Simulation summary

r2SCAN+U+rVV10 predicts that Tl2AgVCl6 (C2/m, no. 12) has a V quadrupolar coupling constant CQ (absolute value) of 8.78 MHz and a highest nuclear quadrupole resonance frequency of vanadium of 1.81 MHz.

DFT-r2SCAN gives Nb4SiC3 MAX phase a Re εr at 633 nm wavelength of 0.05 and an ε2 at 633 nm of 25.

DFT-r2SCAN predicts that Ir-193 Mossbauer data on CaIr3Si7 (R-3c, no. 167) has an Ir Mössbauer isomer shift with respect to iridium metal of 0.49 mm/s.

r2SCAN+rVV10 gives Na2Cu2UTe4 (C2/m, no. 12) a Vzz(Na) of 0.37 ×10²¹ V/m², an asymmetry parameter η of the Na EFG tensor of 0.56, a Na quadrupolar coupling constant CQ (absolute value) of 0.921 MHz, a highest nuclear quadrupole resonance frequency of sodium of 0.484 MHz, a Vzz(Cu) of 1.49 ×10²¹ V/m² and an asymmetry parameter η of the Cu EFG tensor of 0.86.

DFT-r2SCAN predicts that LaNiAuSi2 (I-4m2) has a Re εr at 633 nm wavelength of 3.9 and an ε2 at 633 nm of 14.

DFT-r2SCAN predicts that TiNiZn2 (F-43m, no. 216) (remark: metallic, and in good metals electrons carry most of the heat) has a bulk/shear modulus ratio of 2.74, a longitudinal wave velocity of 5.41 km s⁻¹, a speed of sound (transverse waves) of 2.68 km s⁻¹, an average speed of sound of 3.01 km s⁻¹, a Debye temperature TD of 380 K and a κ_min of 1.1 W/m-K.

r2SCAN+rVV10 gives C10H18MgN12O6 (P-1, no. 2) a Vzz(Mg) of -0.32 ×10²¹ V/m², an asymmetry parameter η of the Mg EFG tensor of 0.53, a Mg quadrupolar coupling constant CQ (absolute value) of 1.53 MHz and a highest nuclear quadrupole resonance frequency of magnesium of 0.436 MHz.

r2SCAN+rVV10 gives NbO(N2H6)F5·H2O (Pnma) a distance between the nearest hydrogen and oxygen atoms of 0.98 Å, a distance between the nearest nitrogen and hydrogen atoms of 1.04 Å, a distance between the nearest hydrogen and fluorine atoms of 1.71 Å, a distance between the nearest niobium and oxygen atoms of 1.76 Å and a distance between the nearest niobium and fluorine atoms of 1.92 Å.

DFT-r2SCAN predicts that Ta3Ru (Immm, no. 71) has an intraband plasma frequency of 5.27 eV, an RMS Fermi velocity of 6.32 ×10⁵ m/s, a ρλ of 12.1 ×10⁻¹⁶ Ω m², a plasma frequency along the direction where it is lowest of 4.71 eV, an ωp,max of 5.57 eV and a resistivity–mean free path product along the best axis of 10.1 ×10⁻¹⁶ Ω m².

DFT-r2SCAN gives Rb2Ca2O3 (P21/c, no. 14) a ΔE(VB1–VB2) of 0.00 eV.

DFT-r2SCAN gives LaPd2Sn2 (C2/m, no. 12) a volume per atom of 23.1 Å³ per atom.

DFT-r2SCAN predicts that antiperovskite Mn3NiN (Pm-3m, no. 221) has a formation enthalpy of -0.36 eV atom⁻¹.

r2SCAN+rVV10 gives RbYNiS3 (P21/m, no. 11) a formation enthalpy of -1.54 eV atom⁻¹.

DFT-r2SCAN gives Nb2O3 (C2/c, no. 15) a Re εr at 633 nm wavelength of 13 and an ε2 at 633 nm of 6.9.

DFT-r2SCAN gives Mg4PdGa3 (P4/mmm, no. 123) a Pd 4d PDOS at EF (states/eV/Pd atom) of 0.18, a Ga 4s PDOS at EF (states/eV/Ga atom) of 0.12 and a Ga 4p PDOS at EF (states/eV/Ga atom) of 0.50.

DFT-r2SCAN predicts that Co3Sn4 (R-3m, no. 166) has a net spin moment of 0.00 μB/atom.

r2SCAN+rVV10 gives CsAm2Cl8 (C2/m) a magnitude of ms(Am) with SOC of 5.33 μ_B and a total spin moment M_spin with spin–orbit coupling (SOC) of 10.67 μB per formula unit.

r2SCAN shifted to the HSE06 gap gives Sn2Si2O7 (P-1, no. 2) a refractive index n (λ → ∞) of 1.89, an electronic dielectric constant of 3.56, a refractive index at a wavelength of 589 nm of 1.93, a zero-frequency electronic birefringence Δn(0) of 0.033, a Δn at 589 nm of 0.036 and an Abbe coefficient of 28.

DFT-r2SCAN gives Na3Y2PuO6 (C2/m, no. 12) a distance between the nearest yttrium and oxygen atoms of 2.29 Å, a distance between the nearest plutonium and oxygen atoms of 2.36 Å and a distance between the nearest sodium and oxygen atoms of 2.47 Å.

r2SCAN+rVV10 predicts that Ra3TiS5 (I4/mcm, no. 140) has a titanium 3d occupation number per atom of 2.7, a sulfur 3p occupation number per atom of 5.1 and a centroid of the occupied S 3p PDOS (E_VBM = 0) of -1.91 eV.

DFT-r2SCAN gives Sr4MgGa2 (R-3m, no. 166) an absorption cross section per particle volume (C_abs/V) for a small sphere immersed in water, 400 to 700 nm of 25 μm²/μm³ and an absorption cross section per particle volume (C_abs/V) for a small sphere immersed in water, 700 to 1350 nm of 7.9 μm²/μm³.

r2SCAN+rVV10 predicts that C14H21NO3Si (P-1, no. 2) has a distance between the nearest hydrogen and oxygen atoms of 0.97 Å, a distance between the nearest hydrogen and carbon atoms of 1.08 Å, a distance between the nearest nitrogen and oxygen atoms of 1.22 Å, a nearest-neighbour C–C distance of 1.34 Å and a distance between the nearest silicon and carbon atoms of 1.86 Å.

DFT-r2SCAN gives Na2AcCrH8 (P-3m1, no. 164) a volume per atom of 11.6 Å³ per atom.

DFT-r2SCAN predicts that V3FeRu2 (Cmmm, no. 65) has an average Bader volume per V atom of 9.7 Å3, an average Bader volume per Fe atom of 13.2 Å3 and an average Bader volume per Ru atom of 17.8 Å3.

DFT-r2SCAN gives Ca2LaAl (P4mm, no. 99) an absorption cross section per particle volume (C_abs/V) for a small sphere immersed in water, 400 to 700 nm of 32 μm²/μm³ and an absorption cross section per particle volume (C_abs/V) for a small sphere immersed in water, 700 to 1350 nm of 5.3 μm²/μm³.

r2SCAN shifted to the HSE06 gap + SOC predicts that Cs5CuBi2 (R-3m) has a n(E ⊥ c) at 589 nm of 3.15 and a refractive index nc at 589 nm of 3.42.

r2SCAN shifted to the HSE06 gap predicts that LuBiO3 (Pnma, no. 62) has a refractive index n (λ → ∞) of 2.28, an electronic dielectric constant of 5.20, a refractive index at a wavelength of 589 nm of 2.36, a zero-frequency electronic birefringence Δn(0) of 0.064, a Δn at 589 nm of 0.069 and an Abbe coefficient of 22.

DFT-r2SCAN gives Ra2NpAmO6 (Fm-3m) an E(VB) − E(VB−1) in the spin channel of the valence-band maximum of 0.22 eV.

DFT-r2SCAN gives Sc2Se3 (Immm, no. 71) a hole effective mass along the a axis of 0.19 m₀, a hole effective mass along [010] of 0.55 m₀ and a hole effective mass along c of 0.67 m₀.

r2SCAN+U+rVV10 gives CsCoRhCl6 (C2, no. 5) a formation enthalpy of -1.24 eV atom⁻¹.

DFT-HSE06 gives MnV4O12 (C2, no. 5) a calculated bandgap energy of 2.86 eV.

DFT-r2SCAN predicts that Cu3P4S3Br3 (Pnma, no. 62) has a distance between the nearest phosphorus and sulfur atoms of 2.09 Å, a distance between the nearest copper and phosphorus atoms of 2.15 Å and a distance between the nearest copper and bromine atoms of 2.44 Å.